First-principles data

ZrSn₃O₈ [Immm] was studied in r²SCAN, where its G_Hill equals 97.44 GPa, its isotropic Young's modulus in the Voigt–Reuss–Hill (VRH) scheme equals 252.8 GPa, its highest Γ-point phonon frequency of the simulation cell equals 773.9 cm-1, its energy of mixing ΔE_mix (reference states: SnO₂ and ZrO₂, both in space group P42/mnm) equals 20.80 meV/atom, its Poisson's ratio (Hill) equals 0.297 and its longitudinal acoustic velocity (polycrystalline average) equals 7.244 km s⁻¹.
ordered Cs₀.₅K₀.₅BeBr₃ [Cm] (+1.5% (100) biaxial strain, out-of-plane dimension fixed) was studied in r²SCAN, where its energy relative to the unstrained structure equals 1.636 meV/atom and its average of the two in-plane principal stresses (tension taken as positive) equals 0.505 GPa.
Within DD-r2SCANH, Sr2HgI4 [R-3m] is found to have a theoretical minimum direct band gap of 5.228 eV.
CsSrH₂F [P4/mmm] (at 0.5 GPa) was studied in HSE06, where its theoretical band gap equals 3.76 eV.
Within LAK, ordered Zr₀.₅Ti₁.₅Pd [Amm2] is found to have a theoretical band gap of 0.00 eV.
Within HSE06, Ga₂S₂Se [Cc] is found to have a theoretical minimum direct band gap of 2.848 eV.
Mg₄MnSe₂Te₃ [Imm2] was studied in AM05 (remark: not the ground state), where its maximum atom-resolved spin moment equals 4.625 Bohr magnetons.
ordered Hf₀.₅Zr₀.₅RuSn [P4̄m2] was studied in HSE06, where its formation energy equals -0.40 eV per atom.
Ta₃Co₂Cu [P3̄m1] was studied in r²SCAN, where its lowest zone-centre optic mode frequency (negative when imaginary) equals 87.94 cm-1.
Within PBEsol, K2TlVSe4 [I-42m] (at 1.5 GPa) (remark: doubtful) is found to have a mean electronic dielectric constant ε∞ of 7.522 and an orientationally averaged refractive index in the long-wavelength limit of 2.743.
Within r²SCAN, Nb₅MoC₃N₃ [P3m1] is found to have a mean density of states in a window of roughly ±0.4 eV centred on EF of 0.367 states/eV per atom.
Within SevenNet-0 (machine-learned potential), YSc₃Ag₄ [P4/mmm] is found to have a lowest zone-centre optic mode frequency (negative when imaginary) of 15.29 cm-1.